Simulation summary

| crystal | symmetry | system | method | remark | result |
|---|---|---|---|---|---|
| bismuth oxytelluride (Bi2O2Te) | I4/mmm | magnesium substituting for bismuth | a hydrogen-like model (on r²SCAN's band mass) | a hydrogen-like estimate | defect's acceptor level, above the valence-band top 0.00 eV; defect's deepest level, from the nearer band edge 0.00 eV |
| orthorhombic inverse perovskite Ca3SiO | Pnma | phosphorus interstitial defect | a hydrogen-like model (on r²SCAN's band mass) | a hydrogen-like estimate | defect's acceptor level, above the valence-band top 0.00 eV; defect's deepest level, from the nearer band edge 0.00 eV |
| zinc carbodiimide (ZnCN2) | I-42d | fluorine interstitial defect | r²SCAN, against HSE06's band edges | - | defect's acceptor level, above the valence-band top 1.22 eV; defect's deepest level, from the nearer band edge 1.22 eV |
| periclase (magnesium monoxide) | - | potassium substituting for magnesium | r²SCAN, against HSE06's band edges | - | defect's acceptor level, above the valence-band top 1.41 eV; defect's deepest level, from the nearer band edge 1.41 eV |
| Ba3ScBi3 | Cmce | Mg on Sc's site | r²SCAN+rVV10, against HSE06's band edges | - | defect's acceptor level, above the valence-band top 0.22 eV; defect's deepest level, from the nearer band edge 0.22 eV; peak of the defect's emission 0.82 eV; defect's classical barrier to capture 0.85 eV |
| BeSnAsP | Cc | Ga on Sn's site | a hydrogen-like model (on r²SCAN's band mass) | a hydrogen-like estimate | defect's acceptor level, above the valence-band top 0.03 eV; defect's deepest level, from the nearer band edge 0.03 eV |
| pyrite-type SiN2 | - | tin substituting for silicon | r²SCAN, against HSE06's band edges | - | defect's acceptor level, above the valence-band top 4.02 eV; defect's deepest level, from the nearer band edge 2.72 eV |
| Be2GeSiN4 | I-4 | In on Ge's site | r²SCAN, against HSE06's band edges | - | defect's acceptor level, above the valence-band top 0.97 eV; defect's deepest level, from the nearer band edge 0.97 eV |
| strontium dialuminate (SrAl4O7) | C2/c | sodium substituting for strontium | r²SCAN, against HSE06's band edges | - | defect's acceptor level, above the valence-band top 1.68 eV; defect's deepest level, from the nearer band edge 1.68 eV |
| ordered In0.5Al0.5N | Pmc21 | calcium substituting for aluminum | r²SCAN, against HSE06's band edges | - | defect's acceptor level, above the valence-band top 0.72 eV; defect's deepest level, from the nearer band edge 0.72 eV |
| h-boron nitride | P63/mmc | carbon substituting for nitrogen | r²SCAN+rVV10, against HSE06's band edges | - | defect's acceptor level, above the valence-band top 2.54 eV; defect's deepest level, from the nearer band edge 2.54 eV; peak of the defect's emission 2.63 eV; defect's classical barrier to capture 4.94 eV |
| B3 beryllium telluride | - | arsenic substituting for tellurium | r²SCAN, against HSE06's band edges | - | defect's acceptor level, above the valence-band top 0.17 eV; defect's deepest level, from the nearer band edge 0.17 eV |